Relaxed structures from a DFT study of these cases:
- tetrakis(dimethylamido)hafnium adsorbed on a full inhibitor layer of (dimethylamino)trimethylsilane (bound by SiMe3(NMe2) + H* → SiC3H9* + C2H7N; 3.1 per nm²) on hydroxylated monoclinic HfO2(-111), with 2.3 terminal OH and 2.3 bridging OH per nm²
- the reaction O-[C3H9Si]* + Hf(NMe2)4 → O-Hf(NMe2)3* + [C3H9Si]NMe2 (Hf(NMe2)4 = tetrakis(dimethylamido)hafnium) at a full inhibitor layer of (dimethylamino)trimethylsilane (bound by SiMe3(NMe2) + H* → SiC3H9* + C2H7N; 3.1 per nm²) on hydroxylated monoclinic HfO2(-111), with 2.3 terminal OH and 2.3 bridging OH per nm²
- the reaction O-H* + Hf(NMe2)4 → O-Hf(NMe2)3* + HNMe2 (Hf(NMe2)4 = tetrakis(dimethylamido)hafnium) at a full inhibitor layer of (dimethylamino)trimethylsilane (bound by SiMe3(NMe2) + H* → SiC3H9* + C2H7N; 3.1 per nm²) on hydroxylated monoclinic HfO2(-111), with 2.3 terminal OH and 2.3 bridging OH per nm²
- the reaction Hf(NMe2)4 → Hf(NMe2)3* + NMe2* (Hf(NMe2)4 = tetrakis(dimethylamido)hafnium) at a full inhibitor layer of (dimethylamino)trimethylsilane (bound by SiMe3(NMe2) + H* → SiC3H9* + C2H7N; 3.1 per nm²) on hydroxylated monoclinic HfO2(-111), with 2.3 terminal OH and 2.3 bridging OH per nm²
- tetrakis(dimethylamido)hafnium adsorbed on a full inhibitor layer of (dimethylamino)trimethylsilane (bound by SiMe3(NMe2) + H* → SiC3H9* + C2H7N; 3.1 per nm²), less one molecule per cell, on hydroxylated monoclinic HfO2(-111), with 2.3 terminal OH and 2.3 bridging OH per nm²
- the reaction O-H* + Hf(NMe2)4 → O-Hf(NMe2)3* + HNMe2 (Hf(NMe2)4 = tetrakis(dimethylamido)hafnium) at a full inhibitor layer of (dimethylamino)trimethylsilane (bound by SiMe3(NMe2) + H* → SiC3H9* + C2H7N; 3.1 per nm²), less one molecule per cell, on hydroxylated monoclinic HfO2(-111), with 2.3 terminal OH and 2.3 bridging OH per nm²
- the reaction O-[C3H9Si]* + Hf(NMe2)4 → O-Hf(NMe2)3* + [C3H9Si]NMe2 (Hf(NMe2)4 = tetrakis(dimethylamido)hafnium) at a full inhibitor layer of (dimethylamino)trimethylsilane (bound by SiMe3(NMe2) + H* → SiC3H9* + C2H7N; 3.1 per nm²), less one molecule per cell, on hydroxylated monoclinic HfO2(-111), with 2.3 terminal OH and 2.3 bridging OH per nm²
- the reaction Hf(NMe2)4 → Hf(NMe2)3* + NMe2* (Hf(NMe2)4 = tetrakis(dimethylamido)hafnium) at a full inhibitor layer of (dimethylamino)trimethylsilane (bound by SiMe3(NMe2) + H* → SiC3H9* + C2H7N; 3.1 per nm²), less one molecule per cell, on hydroxylated monoclinic HfO2(-111), with 2.3 terminal OH and 2.3 bridging OH per nm²

They can include metastable forms and reference structures, such as a clean host or a free molecule. Learned potentials proposed many of the starting structures, and made any amorphous part.

A slab (C20H68Hf37N4O78Si4), relaxed in r2SCAN+rVV10 with the first 45 atoms held:
211
Lattice="11.8704 0 0 -4.9449 11.0328 0 0 0 32.5" pbc="T T F"
H 5.751 0.775 6.004
H 0.148 4.439 6
H 6.411 8.122 6.001
O 6.536 0.742 6.556
O 0.933 4.409 6.553
O 7.196 8.091 6.554
H 7.313 2.317 6.789
H 1.708 5.995 6.787
H -3.897 9.674 6.787
O 7.827 3.063 7.194
O 2.221 6.74 7.193
O -3.384 10.418 7.194
O 10.59 0.437 7.717
O 4.985 4.115 7.717
O -0.62 7.793 7.717
O 4.18 0.523 7.891
O -1.425 4.201 7.891
O 4.84 7.878 7.891
O 1.743 1.992 8.309
Hf 9.5 2.307 8.263
O 8.008 5.67 8.308
Hf 3.895 5.984 8.263
O 2.403 9.348 8.307
Hf -1.71 9.662 8.263
Hf 6.26 0.164 8.485
O 8.253 0.694 8.528
Hf 3.756 2.563 8.468
Hf 0.655 3.841 8.484
O 2.648 4.372 8.528
Hf -1.849 6.241 8.467
Hf 6.92 7.519 8.484
O -2.957 8.05 8.527
Hf 4.416 9.918 8.467
Hf 0.508 0.409 8.787
Hf 6.774 4.087 8.787
Hf 1.168 7.764 8.787
O 5.817 2.115 9.188
O 0.213 5.793 9.187
O 6.478 9.47 9.187
O -0.555 2.245 9.378
O 5.71 5.923 9.378
O 0.105 9.6 9.378
O 8.502 3.201 9.729
O 2.897 6.879 9.728
O -2.708 10.556 9.728
O 3.704 2.777 10.431
O -1.907 6.464 10.44
O 4.367 10.137 10.433
O 6.617 0.149 10.786
O 1.009 3.831 10.787
O 7.285 7.503 10.788
O 0.203 0.296 10.943
O 6.474 3.982 10.942
O 0.863 7.658 10.939
Hf 5.492 1.973 11.293
Hf -0.124 5.663 11.299
Hf 6.162 9.329 11.293
Hf -0.265 2.28 11.542
Hf 6.005 5.963 11.54
O 4.22 0.411 11.6
O -1.385 4.09 11.597
O 4.883 7.768 11.578
Hf 0.39 9.637 11.552
O 9.634 1.675 11.697
O 4.033 5.361 11.699
Hf 2.909 7.176 11.742
O -1.581 9.033 11.692
Hf 8.512 3.492 11.752
Hf -2.701 10.834 11.756
Hf 8.361 0.118 11.988
Hf 2.756 3.803 11.978
Hf -2.854 7.482 12.025
O 1.782 1.788 12.339
O 2.433 9.153 12.34
O 8.044 5.472 12.362
O 7.237 1.95 12.501
O 1.632 5.638 12.5
O -3.976 9.301 12.517
O 4.54 2.984 12.84
O -1.071 6.669 12.865
O 5.196 10.3 12.86
O -0.256 2.581 13.56
O 6.047 6.331 13.562
O 0.404 9.935 13.58
O 8.817 3.522 13.918
O 3.223 7.218 13.9
O -2.382 10.876 13.94
O 2.417 3.669 14.074
O 3.083 11.023 14.093
O -3.181 7.35 14.153
Hf 1.492 1.691 14.468
Hf 7.753 5.36 14.501
Hf 2.15 9.039 14.476
O 5.612 1.385 14.791
Hf 7.605 1.935 14.816
Hf 4.501 3.218 14.793
O -0.003 5.063 14.767
Hf 2.007 5.618 14.791
Hf -1.103 6.881 14.836
Hf 5.175 10.571 14.809
O 0.239 0.133 14.899
O 6.51 3.771 14.917
O 6.321 8.759 14.944
Hf -3.573 9.326 14.918
Hf -1.252 3.465 15.036
Hf 5.014 7.165 15.02
O 0.926 7.451 14.959
Hf -0.587 10.826 15.068
O 9.701 1.543 15.347
O 4.085 5.252 15.29
O -1.466 8.89 15.346
O 3.263 1.691 15.544
O 3.924 9.015 15.542
O -2.356 5.304 15.578
O 0.465 2.714 16.086
O 6.63 6.236 16.117
O 1.137 10.034 16.105
H 0.992 3.437 16.483
H 1.632 10.753 16.534
O 7.389 1.641 16.795
O 1.806 5.208 16.753
O -3.576 9.479 16.9
H -0.294 7.542 17.327
H 3.697 0.611 17.445
H -1.159 5.964 17.468
H 9.545 3.524 17.599
H 5.691 3.712 17.62
H 4.257 4.772 17.643
H 4.728 7.99 17.697
H 10.585 2.097 17.798
Si 6.381 6.067 17.756
H -0.623 9.982 17.796
H 4.477 10.424 17.844
H 0.78 1.311 17.904
C -0.414 6.625 17.921
H 6.39 8.48 17.994
C 5.249 4.61 18.069
H 2.501 7.908 18.063
C -1.3 10.777 18.119
Si 8.189 1.542 18.219
C 9.725 2.625 18.206
Si 1.249 5.8 18.171
C 5.643 7.717 18.232
H 8.686 6.631 18.332
Si -3.067 10.165 18.293
H 8.447 4.886 18.445
H 2.834 10.136 18.395
C 3.702 10.789 18.524
C 7.99 5.853 18.644
C 0.769 0.566 18.702
H 11.609 0.223 18.825
C 2.403 7.108 18.804
H -0.833 6.944 18.88
H 0.471 3.59 19.006
H 3.394 6.695 18.992
H 4.025 0.109 19.078
H 5.137 4.404 19.136
H 9.988 2.984 19.205
H 5.389 7.785 19.295
C 1.111 4.39 19.387
H 6.075 1.725 19.529
H 4.063 10.639 19.544
H 1.068 1.057 19.633
C 7.095 2.106 19.629
H 2.098 3.958 19.577
H 7.04 3.193 19.696
H 7.847 5.94 19.725
H 2.063 7.567 19.737
H -2.335 8.227 19.722
C -3.089 9.013 19.77
H 7.809 8.541 19.919
H 0.576 9.274 20.025
H 0.698 4.718 20.345
H 7.5 1.736 20.576
H -2.877 9.615 20.66
H 1.559 10.598 20.669
H 4.907 5.824 20.819
H 10.509 0.693 20.94
C 0.901 9.776 20.95
H 5.872 9.988 21.039
H 3.242 5.969 21.396
H 0.413 7.158 21.361
H -0.004 10.201 21.415
C 5.618 10.872 21.632
C 4.287 6.031 21.705
H 6.66 7.333 21.826
N 1.581 8.864 21.839
C 0.726 7.759 22.229
H 11.403 0.038 22.317
N 4.582 7.329 22.264
N 4.37 10.684 22.34
H 8.858 1.716 22.445
H 4.48 5.224 22.428
C 5.969 7.438 22.677
H -0.19 8.108 22.731
Hf 3.412 8.921 22.728
H 1.244 7.088 22.926
C 8.96 0.836 23.098
H 6.169 8.417 23.133
H 6.239 6.67 23.418
H 8.005 0.699 23.614
H 9.716 1.081 23.859
H 1.292 10.023 24.554
N 3.02 8.84 24.73
H 4.635 7.609 25.265
C 1.897 9.534 25.323
C 3.797 8.136 25.727
H 1.238 8.844 25.872
H 2.222 10.307 26.037
H 3.19 7.39 26.262
H 4.207 8.821 26.485

A slab (C20H68Hf37N4O78Si4), relaxed in r2SCAN+rVV10 with the first 45 atoms held:
211
Lattice="11.8704 0 0 -4.9449 11.0328 0 0 0 32.5" pbc="T T F"
H 5.751 0.775 6.004
H 0.148 4.439 6
H 6.411 8.122 6.001
O 6.536 0.742 6.556
O 0.933 4.409 6.553
O 7.196 8.091 6.554
H 7.313 2.317 6.789
H 1.708 5.995 6.787
H -3.897 9.674 6.787
O 7.827 3.063 7.194
O 2.221 6.74 7.193
O -3.384 10.418 7.194
O 10.59 0.437 7.717
O 4.985 4.115 7.717
O -0.62 7.793 7.717
O 4.18 0.523 7.891
O -1.425 4.201 7.891
O 4.84 7.878 7.891
O 1.743 1.992 8.309
Hf 9.5 2.307 8.263
O 8.008 5.67 8.308
Hf 3.895 5.984 8.263
O 2.403 9.348 8.307
Hf -1.71 9.662 8.263
Hf 6.26 0.164 8.485
O 8.253 0.694 8.528
Hf 3.756 2.563 8.468
Hf 0.655 3.841 8.484
O 2.648 4.372 8.528
Hf -1.849 6.241 8.467
Hf 6.92 7.519 8.484
O -2.957 8.05 8.527
Hf 4.416 9.918 8.467
Hf 0.508 0.409 8.787
Hf 6.774 4.087 8.787
Hf 1.168 7.764 8.787
O 5.817 2.115 9.188
O 0.213 5.793 9.187
O 6.478 9.47 9.187
O -0.555 2.245 9.378
O 5.71 5.923 9.378
O 0.105 9.6 9.378
O 8.502 3.201 9.729
O 2.897 6.879 9.728
O -2.708 10.556 9.728
O 3.705 2.778 10.432
O -1.907 6.464 10.44
O 4.366 10.136 10.433
O 6.617 0.149 10.787
O 1.01 3.831 10.787
O 7.284 7.503 10.788
O 0.203 0.296 10.944
O 6.475 3.982 10.942
O 0.863 7.658 10.939
Hf 5.493 1.973 11.293
Hf -0.123 5.662 11.297
Hf 6.162 9.329 11.292
Hf -0.265 2.281 11.542
Hf 6.005 5.963 11.54
O 4.221 0.411 11.601
O -1.386 4.091 11.593
O 4.883 7.767 11.578
Hf 0.389 9.637 11.553
O 9.634 1.675 11.699
O 4.033 5.362 11.698
Hf 2.908 7.176 11.742
O -1.582 9.033 11.692
Hf 8.513 3.492 11.751
Hf -2.7 10.835 11.755
Hf 8.361 0.117 11.987
Hf 2.757 3.804 11.979
Hf -2.855 7.481 12.022
O 1.783 1.789 12.338
O 2.431 9.152 12.342
O 8.044 5.471 12.362
O 7.237 1.951 12.502
O 1.632 5.639 12.499
O -3.976 9.302 12.516
O 4.543 2.984 12.841
O -1.069 6.671 12.862
O 5.192 10.295 12.857
O -0.254 2.591 13.559
O 6.048 6.327 13.564
O 0.399 9.932 13.585
O 8.818 3.525 13.921
O 3.222 7.215 13.901
O -2.374 10.875 13.939
O 2.421 3.671 14.073
O -3.18 7.352 14.148
O 3.082 11.022 14.09
Hf 1.495 1.693 14.463
Hf 7.755 5.359 14.501
Hf 2.147 9.037 14.478
O 5.614 1.383 14.795
Hf 7.608 1.93 14.816
Hf 4.504 3.217 14.794
O -0.001 5.065 14.767
Hf 2.008 5.619 14.791
Hf -1.102 6.883 14.83
Hf 5.174 10.57 14.804
O 0.235 0.137 14.865
O 6.516 3.765 14.933
O 6.322 8.758 14.944
Hf -3.574 9.331 14.905
Hf -1.249 3.469 15.038
Hf 5.013 7.164 15.021
O 0.924 7.452 14.97
Hf -0.586 10.823 15.077
O 9.704 1.543 15.341
O 4.09 5.251 15.296
O -1.473 8.887 15.361
O 3.265 1.691 15.544
O 3.923 9.014 15.536
O -2.352 5.315 15.578
O 0.471 2.71 16.082
O 6.634 6.228 16.116
O 1.143 10.036 16.107
H 0.999 3.43 16.48
H 1.639 10.761 16.53
O 1.813 5.211 16.747
O 7.405 1.586 16.797
O -3.596 9.543 16.882
H 3.731 0.615 17.456
H 9.475 3.605 17.51
H -0.384 7.41 17.532
H -1.147 5.79 17.627
H 4.697 7.988 17.649
H 10.605 2.242 17.743
H 5.675 3.715 17.726
H 4.245 4.777 17.67
H 4.702 10.525 17.747
Si 6.369 6.08 17.752
H -0.632 9.966 17.79
H 0.789 1.37 17.94
H 6.359 8.503 17.913
C 9.716 2.734 18.137
C 5.232 4.641 18.115
C -0.416 6.46 18.086
C -1.292 10.774 18.118
Si 8.263 1.541 18.188
Si 1.297 5.716 18.212
C 5.624 7.738 18.18
H 2.444 7.9 18.176
H 8.707 6.565 18.326
Si -3.075 10.203 18.28
H 3.15 10.103 18.455
C 3.957 10.841 18.484
H 8.353 4.854 18.574
C 0.808 0.626 18.738
C 7.955 5.861 18.678
H 11.65 0.308 18.927
C 2.395 7.06 18.876
H 4.036 0.087 19.083
H 9.965 3.136 19.124
H -0.79 6.701 19.087
H 3.407 6.699 19.054
H 0.486 3.56 19.165
H 2.243 3.688 19.231
H 5.11 4.506 19.195
H 5.382 7.836 19.242
C 1.311 4.247 19.361
H 4.434 10.766 19.465
H 1.178 1.111 19.646
H 6.193 1.473 19.561
C 7.161 1.978 19.638
H -2.411 8.194 19.617
H 6.972 3.05 19.709
H 7.792 6.043 19.744
C -3.121 9.015 19.721
H 2 7.433 19.827
H 7.758 8.587 19.879
H 1.085 9.561 20.01
H 1.256 4.57 20.405
H 7.629 1.661 20.575
H -2.856 9.571 20.627
H -0.436 9.029 20.743
H -1.967 4.922 20.853
C 0.544 9.457 20.963
H 3.579 4.695 21.258
H 3.21 9.161 21.264
H 3.629 6.454 21.433
H 0.393 10.473 21.36
H -0.562 4.199 21.651
H -2.803 7.15 21.745
C -1.427 4.844 21.809
N 1.262 8.619 21.895
C 3.489 5.52 21.981
C 2.591 9.124 22.174
N -1.02 6.142 22.296
H 9.768 4.341 22.52
N 2.205 5.503 22.643
C -2.165 6.975 22.62
H 2.567 10.136 22.603
H 2.016 3.397 22.733
H 4.318 5.415 22.698
Hf 0.761 6.92 22.883
H 3.112 8.477 22.893
H -1.842 7.958 22.988
C 2.009 4.278 23.394
H -2.788 6.523 23.408
H 1.042 4.285 23.912
H 2.787 4.129 24.157
N 0.52 7.337 24.874
H 1.716 9.063 24.915
H -0.756 5.7 25.199
C 1.138 8.429 25.591
C -0.259 6.497 25.758
H 0.388 9.07 26.081
H -1.042 7.071 26.277
H 1.819 8.071 26.379
H 0.363 6.026 26.535

A slab (C20H68Hf37N4O78Si4), relaxed in r2SCAN+rVV10 with the first 45 atoms held:
211
Lattice="11.8704 0 0 -4.9449 11.0328 0 0 0 32.5" pbc="T T F"
H 5.751 0.775 6.004
H 0.148 4.439 6
H 6.411 8.122 6.001
O 6.536 0.742 6.556
O 0.933 4.409 6.553
O 7.196 8.091 6.554
H 7.313 2.317 6.789
H 1.708 5.995 6.787
H -3.897 9.674 6.787
O 7.827 3.063 7.194
O 2.221 6.74 7.193
O -3.384 10.418 7.194
O 10.59 0.437 7.717
O 4.985 4.115 7.717
O -0.62 7.793 7.717
O 4.18 0.523 7.891
O -1.425 4.201 7.891
O 4.84 7.878 7.891
O 1.743 1.992 8.309
Hf 9.5 2.307 8.263
O 8.008 5.67 8.308
Hf 3.895 5.984 8.263
O 2.403 9.348 8.307
Hf -1.71 9.662 8.263
Hf 6.26 0.164 8.485
O 8.253 0.694 8.528
Hf 3.756 2.563 8.468
Hf 0.655 3.841 8.484
O 2.648 4.372 8.528
Hf -1.849 6.241 8.467
Hf 6.92 7.519 8.484
O -2.957 8.05 8.527
Hf 4.416 9.918 8.467
Hf 0.508 0.409 8.787
Hf 6.774 4.087 8.787
Hf 1.168 7.764 8.787
O 5.817 2.115 9.188
O 0.213 5.793 9.187
O 6.478 9.47 9.187
O -0.555 2.245 9.378
O 5.71 5.923 9.378
O 0.105 9.6 9.378
O 8.502 3.201 9.729
O 2.897 6.879 9.728
O -2.708 10.556 9.728
O 3.703 2.778 10.431
O -1.907 6.464 10.44
O 4.367 10.136 10.432
O 6.617 0.15 10.786
O 1.01 3.832 10.787
O 7.285 7.503 10.788
O 0.204 0.296 10.943
O 6.474 3.982 10.941
O 0.863 7.658 10.939
Hf 5.492 1.973 11.293
Hf -0.124 5.663 11.299
Hf 6.163 9.328 11.292
Hf -0.264 2.28 11.542
Hf 6.005 5.963 11.54
O 4.22 0.411 11.601
O -1.385 4.09 11.596
O 4.883 7.768 11.578
Hf 0.39 9.637 11.551
O 9.634 1.675 11.696
O 4.032 5.362 11.697
Hf 2.909 7.176 11.742
O -1.581 9.033 11.692
Hf 8.513 3.492 11.751
Hf -2.701 10.835 11.756
Hf 8.361 0.118 11.987
Hf 2.755 3.805 11.98
Hf -2.854 7.481 12.025
O 1.783 1.788 12.339
O 2.434 9.153 12.338
O 8.045 5.472 12.362
O 7.237 1.951 12.5
O 1.632 5.639 12.501
O -3.976 9.301 12.517
O 4.54 2.986 12.839
O -1.07 6.667 12.866
O 5.197 10.301 12.858
O -0.255 2.583 13.56
O 6.048 6.329 13.562
O 0.405 9.936 13.578
O 8.816 3.522 13.917
O 3.223 7.218 13.9
O -2.382 10.877 13.94
O 2.417 3.669 14.075
O 3.082 11.023 14.089
O -3.181 7.35 14.153
Hf 1.493 1.691 14.468
Hf 7.753 5.358 14.501
Hf 2.149 9.04 14.476
O 5.61 1.384 14.779
Hf 7.604 1.932 14.814
Hf 4.501 3.217 14.793
O -0.001 5.064 14.773
Hf 2.008 5.619 14.794
Hf -1.103 6.881 14.837
Hf 5.175 10.571 14.807
O 0.239 0.134 14.894
O 6.512 3.768 14.924
O 6.321 8.758 14.937
Hf -3.573 9.325 14.914
Hf -1.252 3.466 15.036
Hf 5.015 7.165 15.02
O 0.926 7.453 14.956
Hf -0.587 10.826 15.067
O 9.7 1.544 15.344
O 4.087 5.25 15.288
O -1.466 8.89 15.344
O 3.264 1.69 15.546
O 3.925 9.017 15.538
O -2.356 5.304 15.578
O 0.462 2.711 16.087
O 6.63 6.234 16.115
O 1.136 10.038 16.104
H 0.991 3.429 16.488
H 1.631 10.766 16.523
O 7.378 1.608 16.789
O 1.815 5.226 16.759
O -3.579 9.472 16.897
H -0.251 7.562 17.309
H 3.693 0.607 17.47
H -1.151 6.002 17.452
H 9.52 3.51 17.61
H 5.671 3.708 17.636
H 4.246 4.78 17.64
H 4.7 7.962 17.685
H 10.561 2.082 17.795
Si 6.375 6.065 17.753
H -0.634 9.973 17.807
H 4.429 10.386 17.834
H 0.759 1.294 17.894
C -0.4 6.654 17.91
H 6.359 8.486 17.957
C 5.235 4.616 18.072
C -1.312 10.766 18.135
Si 8.168 1.519 18.219
C 9.701 2.606 18.209
Si 1.245 5.796 18.179
C 5.627 7.714 18.214
H 2.521 7.895 18.161
H 8.694 6.6 18.316
Si -3.081 10.154 18.294
H 2.798 10.126 18.431
H 8.414 4.863 18.474
C 3.679 10.768 18.532
C 7.98 5.846 18.647
C 0.747 0.553 18.695
H 11.588 0.203 18.811
H -0.825 6.99 18.859
C 2.405 7.07 18.871
H 0.402 3.59 18.967
H 4.008 0.085 19.101
H 5.117 4.424 19.142
H 3.389 6.642 19.058
H 9.967 2.954 19.212
H 5.381 7.796 19.278
C 1.064 4.364 19.363
H 6.046 1.696 19.514
H 2.039 3.9 19.543
H 4.066 10.623 19.543
H 1.035 1.05 19.626
C 7.063 2.083 19.62
H 7.002 3.17 19.684
H 7.837 5.963 19.725
H -2.381 8.197 19.716
H 2.053 7.5 19.812
C -3.119 8.999 19.768
H 7.77 8.546 19.914
H 0.584 9.238 20.069
H 0.662 4.683 20.328
H 7.463 1.718 20.571
H -2.895 9.594 20.66
H 1.567 10.568 20.704
H 10.47 0.708 20.926
H 4.994 5.853 20.871
C 0.91 9.747 20.992
H 5.874 10.014 21.072
H 3.321 5.957 21.439
H 0.424 7.129 21.444
H 0.005 10.174 21.456
C 5.597 10.907 21.641
C 4.363 6.047 21.753
H 6.703 7.417 21.897
N 1.593 8.844 21.888
H 11.375 0.113 22.323
N 4.62 7.354 22.308
C 0.741 7.746 22.301
H 8.792 1.73 22.417
N 4.353 10.708 22.351
H 4.573 5.248 22.48
C 5.997 7.501 22.739
H -0.172 8.102 22.803
Hf 3.429 8.932 22.765
H 1.265 7.087 23.004
C 8.919 0.866 23.087
H 6.164 8.486 23.197
H 6.278 6.741 23.484
H 7.97 0.718 23.612
H 9.674 1.145 23.839
H 1.343 10.074 24.578
N 3.048 8.859 24.768
H 4.623 7.582 25.31
C 1.941 9.585 25.354
C 3.806 8.143 25.77
H 1.268 8.915 25.912
H 2.281 10.362 26.057
H 3.176 7.424 26.317
H 4.243 8.823 26.518

A slab (C17H60Hf37N4O78Si3), relaxed in r2SCAN+rVV10 with the first 45 atoms held:
199
Lattice="11.8704 0 0 -4.9449 11.0328 0 0 0 32.5" pbc="T T F"
H 5.751 0.775 6.004
H 0.148 4.439 6
H 6.411 8.122 6.001
O 6.536 0.742 6.556
O 0.933 4.409 6.553
O 7.196 8.091 6.554
H 7.313 2.317 6.789
H 1.708 5.995 6.787
H -3.897 9.674 6.787
O 7.827 3.063 7.194
O 2.221 6.74 7.193
O -3.384 10.418 7.194
O 10.59 0.437 7.717
O 4.985 4.115 7.717
O -0.62 7.793 7.717
O 4.18 0.523 7.891
O -1.425 4.201 7.891
O 4.84 7.878 7.891
O 1.743 1.992 8.309
Hf 9.5 2.307 8.263
O 8.008 5.67 8.308
Hf 3.895 5.984 8.263
O 2.403 9.348 8.307
Hf -1.71 9.662 8.263
Hf 6.26 0.164 8.485
O 8.253 0.694 8.528
Hf 3.756 2.563 8.468
Hf 0.655 3.841 8.484
O 2.648 4.372 8.528
Hf -1.849 6.241 8.467
Hf 6.92 7.519 8.484
O -2.957 8.05 8.527
Hf 4.416 9.918 8.467
Hf 0.508 0.409 8.787
Hf 6.774 4.087 8.787
Hf 1.168 7.764 8.787
O 5.817 2.115 9.188
O 0.213 5.793 9.187
O 6.478 9.47 9.187
O -0.555 2.245 9.378
O 5.71 5.923 9.378
O 0.105 9.6 9.378
O 8.502 3.201 9.729
O 2.897 6.879 9.728
O -2.708 10.556 9.728
O 3.708 2.785 10.437
O -1.905 6.468 10.437
O 4.368 10.138 10.432
O 6.618 0.152 10.789
O 1.014 3.831 10.785
O 7.282 7.507 10.788
O 0.206 0.3 10.947
O 6.475 3.98 10.942
O 0.862 7.656 10.94
Hf 5.491 1.978 11.3
Hf -0.12 5.661 11.297
Hf 6.158 9.329 11.295
Hf -0.261 2.285 11.541
Hf 6.002 5.963 11.536
O 4.22 0.416 11.592
O -1.389 4.092 11.581
O 4.88 7.764 11.577
Hf 0.389 9.639 11.551
O 9.637 1.674 11.709
Hf 8.514 3.492 11.748
O 4.031 5.358 11.692
Hf 2.906 7.168 11.745
O -1.582 9.037 11.693
Hf -2.7 10.844 11.755
Hf 8.363 0.112 11.989
Hf 2.759 3.803 11.992
Hf -2.852 7.483 12.016
O 1.79 1.8 12.343
O 2.43 9.147 12.34
O 8.044 5.475 12.35
O 7.236 1.95 12.513
O 1.629 5.628 12.502
O -3.974 9.305 12.516
O 4.556 2.994 12.866
O -1.073 6.665 12.86
O 5.176 10.274 12.861
O -0.229 2.639 13.547
O 6.036 6.306 13.559
O 0.397 9.944 13.577
O 8.8 3.538 13.907
O 3.217 7.188 13.9
O -2.366 10.894 13.925
O 2.439 3.677 14.103
O -3.193 7.348 14.143
O 3.087 11.018 14.091
Hf 1.494 1.7 14.471
Hf 7.763 5.369 14.484
Hf 2.141 9.034 14.473
O 0.205 0.157 14.75
O 5.613 1.393 14.805
Hf 7.612 1.928 14.809
Hf 4.508 3.21 14.832
O 0.009 5.075 14.774
Hf 2.008 5.62 14.817
Hf -1.106 6.883 14.829
Hf 5.163 10.57 14.814
Hf -3.583 9.357 14.866
Hf -1.253 3.483 15.018
O 6.533 3.776 15.038
Hf 5.011 7.159 15.025
O 0.921 7.457 14.963
O 6.321 8.761 14.954
Hf -0.591 10.82 15.079
O 9.712 1.576 15.311
O -1.488 8.886 15.338
O 4.103 5.254 15.375
O 3.916 8.985 15.524
O 3.264 1.676 15.571
O -2.348 5.312 15.563
O 0.434 2.702 16.1
O 6.643 6.302 16.125
O 1.141 10.04 16.09
H 0.956 3.414 16.519
H 1.645 10.785 16.486
H 6.386 5.58 16.711
O 7.471 1.374 16.752
O 1.774 5.26 16.782
O -3.578 9.811 16.786
H -0.516 7.484 17.28
H 10.518 0.046 17.43
H 3.974 0.306 17.635
H 4.185 9.957 17.634
H 5.218 2.738 17.715
H 3.829 3.881 17.7
H -1.196 5.868 17.677
H 2.184 8.236 17.694
H 10.38 2.76 17.786
H -0.639 9.591 17.839
H 8.892 3.738 17.933
C -0.478 6.635 17.979
C 4.668 10.86 18.014
Si 8.419 1.277 18.086
H 1.084 1.467 18.082
Si 1.279 5.994 18.154
C -1.197 10.44 18.232
C 9.42 2.855 18.309
C 4.417 3.194 18.331
Si -3.055 10.172 18.284
H 6.7 4.649 18.52
H 5.272 5.726 18.489
H 3.424 7.243 18.475
C 2.358 7.489 18.475
H 3.751 2.389 18.646
C 1.162 0.749 18.904
H -0.831 7.043 18.931
H -3.115 7.815 19.043
H 5.026 10.622 19.021
C 5.818 4.985 19.095
H -0.794 10.67 19.223
H 6.659 0.079 19.298
H 0.166 0.632 19.334
H 0.655 3.898 19.305
H 9.662 3.046 19.358
H 2.131 7.965 19.433
C -3.504 8.762 19.424
C 7.26 0.968 19.516
N 4.968 3.88 19.479
C 1.307 4.745 19.541
H 7.278 8.672 19.484
H 1.805 1.192 19.671
H 6.575 1.809 19.656
H 2.313 4.346 19.705
H 6.2 5.524 19.973
H -3.124 8.907 20.439
H 7.781 0.799 20.461
H 0.961 5.179 20.483
H 3.507 6.287 20.597
H 7.879 3.989 20.881
H 3.221 0.169 21.348
H 4.907 0.691 21.512
Hf 4.83 3.617 21.498
H 8.586 2.615 21.735
C 3.629 6.498 21.659
H 4.268 7.391 21.756
C 3.906 0.785 21.949
C 7.941 3.5 21.856
H 1.406 1.788 21.958
N 3.485 2.173 21.985
H 2.639 6.765 22.061
N 6.629 3.144 22.343
N 4.194 5.356 22.339
H 8.461 4.185 22.543
C 2.162 2.32 22.554
H 1.88 3.373 22.592
H 3.941 0.341 22.956
H 7.271 1.501 23.514
H 2.112 1.914 23.576
C 6.702 2.44 23.605
C 4.407 5.618 23.747
H 5.081 6.474 23.906
H 5.701 2.181 23.965
H 4.854 4.752 24.244
H 3.462 5.845 24.263
H 7.192 3.043 24.385
